[r2SCAN+SOC] Y₅AuSe₄ in I4/m, La incorporated on the Y sublattice (next to 2 Au and 4 Se), 1 out of 20 (remark: doubtful: it includes the strain energy of another functional's geometry): substitution energy E_sub = -0.1 eV
[PBEsol] BaP2O4H4 in Ccce, Cl substituting for O, 1 in 16 (remark: doubtful: it includes the strain energy of another functional's geometry): substitution energy E_sub = 3.5 eV
[PET-OMat-S+D3(BJ) (machine-learned potential)] KLaTi₂O₆ in P4/mmm, Hf incorporated on the Ti sublattice, 1 out of 8: substitution energy E_sub = -1.1 eV
[r2SCAN] palmierite-type Ba₃Nb₂O₈ in R3̄m, Si incorporated on the O sublattice (2-fold site), 1 out of 32: substitution energy E_sub = 8.2 eV
[r2SCAN] Cd2HgSe2Te in Imm2, As substituting for Te, 1 in 5: substitution energy E_sub = 1.4 eV
[HSE06] La4Ag3Sn in I4/mmm, Bi substituting for Sn, 1 in 4: substitution energy E_sub = -0.2 eV
[PBEsol] Cd₂Zn₃O₅ in Imm2, Ga incorporated on the Cd sublattice, 1 out of 6: substitution energy E_sub = -1.8 eV
[AM05] HfFe₄Al in F4̄3m, vanadium incorporated on the Hf sublattice, 1 out of 4 (remark: doubtful: it includes the strain energy of another functional's geometry): substitution energy E_sub = 1.2 eV
[PET-OMat-S (machine-learned potential)] TiRh3 in Pm-3m, Bi substituting for Ti, 1 in 8: substitution energy E_sub = 2.8 eV
[MACE-MPA-0 (machine-learned potential)] Cu₂HgSnTe₄ in I4̄2m, P incorporated on the Te sublattice, 1 out of 16: substitution energy E_sub = 0.5 eV
[HSE06] D022 VPt₃, Zr incorporated on the Pt sublattice (site 2 of 2), 1 out of 27 (remark: doubtful: it includes the strain energy of another functional's geometry): substitution energy E_sub = -2.0 eV
[BEEF-vdW] NiCuIn₃ in P3m1, Pb incorporated on the In sublattice (next to 3 Cu, 6 In and 2 Ni), 1 out of 18 (remark: doubtful: it includes the strain energy of another functional's geometry): substitution energy E_sub = 0.6 eV
[PBEsol] HfZrIr₄Zn₂ in P4/mmm, Ti incorporated on the Zr sublattice, 1 out of 4: substitution energy E_sub = -0.2 eV
[AM05] beta-lead dioxide in P4₂/mnm, Mg incorporated on the Pb sublattice, 1 out of 8 (remark: doubtful: it includes the strain energy of another functional's geometry): substitution energy E_sub = 0.0 eV
[mBEEF] AgTl₂I₃ in R3̄, Te incorporated on the I sublattice (1-fold site), 1 out of 18 (remark: doubtful: it includes the strain energy of another functional's geometry): substitution energy E_sub = 1.9 eV
[MACE-MPA-0 (machine-learned potential)] Hf₂Nb₂WC₅ in R3m, P incorporated on the C sublattice (next to 6 Hf), 1 out of 20: substitution energy E_sub = 0.8 eV